Relaxed structures from a DFT study of the etch step (*Si)(*SiH)SiH2 + H(g) → (*Si)SiH3 + *SiH• (H• breaking the Si-Si chain bond; once the site has reacted with 1 H2) on Si(110), with one H on each top Si atom

They can include metastable forms, forms that only their symmetry keeps from distorting, and reference structures, such as a clean host or a free molecule. Many lattices were held, and may come from another functional. Learned potentials proposed many of the starting structures, and made any amorphous part.

A slab (27 H and 60 Si atoms, net moment 1 μB), relaxed in r2SCAN+rVV10 with the first 24 atoms held:
87
Lattice="11.531 0 0 0 10.8715 0 0 0 25" pbc="T T F"
H 0 0.874 6
H 3.844 0.874 6
H 7.687 0.874 6
H 1.922 3.203 6
H 5.766 3.203 6
H 9.609 3.203 6
H 0 6.309 6
H 3.844 6.309 6
H 7.687 6.309 6
H 1.922 8.639 6
H 5.766 8.639 6
H 9.609 8.639 6
Si 0 0 7.214
Si 3.844 0 7.214
Si 7.687 0 7.214
Si 1.922 4.077 7.214
Si 5.766 4.077 7.214
Si 9.609 4.077 7.214
Si 0 5.436 7.214
Si 3.844 5.436 7.214
Si 7.687 5.436 7.214
Si 1.922 9.513 7.214
Si 5.766 9.513 7.214
Si 9.609 9.513 7.214
Si 3.848 1.364 9.125
Si 7.685 1.362 9.124
Si 11.529 1.38 9.111
Si 1.928 2.721 9.123
Si 9.602 2.722 9.125
Si 0 6.784 9.122
Si 3.847 6.793 9.13
Si 7.684 6.787 9.14
Si 1.916 8.144 9.116
Si 5.767 8.148 9.122
Si 9.614 8.142 9.119
Si 5.768 2.729 9.152
Si 11.529 0.037 11.024
Si 1.933 4.078 11.039
Si 9.602 4.071 11.048
Si 11.529 5.417 11.034
Si 1.895 9.528 11.007
Si 5.768 9.514 11.029
Si 9.636 9.52 11.016
Si 3.832 10.85 11.019
Si 7.705 10.848 11.018
Si 5.767 4.077 11.103
Si 3.848 5.438 11.054
Si 7.69 5.435 11.076
Si 7.71 1.295 12.949
Si 0.007 1.403 12.945
Si -0.001 6.777 12.939
Si 3.829 6.852 12.926
Si 1.891 8.163 12.905
Si 9.639 8.176 12.932
Si 3.829 1.292 12.953
Si 5.774 2.602 12.962
Si 1.957 2.719 12.951
Si 9.583 2.723 12.973
Si 7.703 6.839 12.963
Si 5.771 8.172 12.953
Si 0.025 0.032 14.831
Si 0.015 5.399 14.841
Si 1.885 9.485 14.828
Si 9.664 9.541 14.844
Si 1.94 4.091 14.855
Si 9.604 4.094 14.884
Si 3.637 5.676 14.908
Si 5.772 9.501 14.881
Si 3.815 10.789 14.867
Si 7.711 10.818 14.873
Si 8.069 5.857 15.058
Si 5.799 3.287 15.182
H 5.044 4.802 15.17
H 8.825 6.88 15.828
H 4.733 2.599 15.95
H 7.087 3.03 15.875
H 6.84 5.622 15.852
H 1.826 8.613 16.039
H 3.732 0.74 16.107
H 7.742 0.804 16.092
H 0.04 0.883 16.06
H 1.966 3.249 16.09
H 9.625 3.247 16.114
H 0.024 6.268 16.057
H 3.493 6.567 16.094
H 5.781 8.596 16.071
H 9.758 8.729 16.09
